[PBEsol+D3] monoclinic Ag4AlGa3S8 (C2) (remark: doubtful: it includes the strain energy of another functional's geometry): formation energy referenced to the I-42d phases of AgGaS2 and AgAlS2 = 0.746 meV/atom